crystal & symmetry & functional & result \\
\hline
hexagonal DyCuAl intermetallic & P6̄2m & r2SCAN & permittivity at 633 nm (ε1) -0.50; permittivity at 633 nm (ε2) 19 \\
MnFeAl4 & P4/mmm & r2SCAN & magnetic moment 0.00 μB per atom \\